Compound, Symmetry, Theory, Remark, Onset of direct absorption at 1 per μm [eV], Calculated onset above band gap [eV], Onset of direct absorption at 10 per μm [eV], Direct absorption at 589 nm [per μm], Efficiency of an ideal solar cell 0.5 μm thick by direct absorption [%]
triclinic CsAlAs2O7, P-1, r²SCAN shifted to the HSE06 gap, -, 5.96, 0.53, 6.62, 0.00, 0.0
monoclinic K2Ce(NO3)6, P2_1/c, r²SCAN shifted to the HSE06 gap, -, 3.23, 0.02, 3.42, 0.00, 2.6
monoclinic Ca2ZnMoO6, P2_1/c, r²SCAN shifted to the HSE06 gap, -, 3.82, 0.07, 4.01, 0.00, 0.2
monoclinic C13H11BrN2O3S, P2_1, r²SCAN+rVV10 shifted to the HSE06 gap, -, 2.95, 0.00, 2.95, 0.00, 5.3
monoclinic NaSnVO5, C2/c, r²SCAN shifted to the HSE06 gap, -, 4.42, 0.60, 4.80, 0.00, 0.0
monoclinic SnP2O6, Cc, r²SCAN shifted to the HSE06 gap, -, 5.20, 0.26, 5.51, 0.00, 0.0
trigonal InSb3F18, P-3c1, r²SCAN+rVV10 shifted to the HSE06 gap, -, 6.33, 0.18, 7.03, 0.00, 0.0
AlSnF5, Immm, r²SCAN shifted to the HSE06 gap, -, 5.38, 0.42, 5.38, 0.00, 0.0
hexagonal Rb3MnH8, P6_3mc, r²SCAN shifted to the HSE06 gap, -, 3.86, 0.37, 4.93, 0.00, 0.3
triclinic K2UCl6, P-1, r²SCAN+U shifted to the HSE06 gap, -, 4.74, 1.50, 5.65, 0.00, 0.2
rhombohedral NiReF6, R-3, r²SCAN+U shifted to the HSE06 gap, -, 4.49, 0.49, 4.60, 0.00, 0.0
orthorhombic KSrVO4, Pnma, r²SCAN shifted to the HSE06 gap, -, 5.52, 0.00, 5.65, 0.00, 0.0
RbZnInBr4, P21/m, r²SCAN+rVV10 shifted to the HSE06 gap, -, 4.26, 0.29, 4.47, 0.00, 0.0
HgSnCl4, C2/c, r²SCAN+rVV10 shifted to the HSE06 gap, -, 3.59, 0.18, 3.91, 0.00, 0.9
triclinic Sn5O2(PO4)2, P-1, r²SCAN shifted to the HSE06 gap, -, 3.82, 0.28, 4.11, 0.00, 0.4
hexagonal Sm2OSeF2, P6_3/m, r²SCAN shifted to the HSE06 gap, 4f levels left out, 3.93, 0.20, 4.39, 0.00, 0.1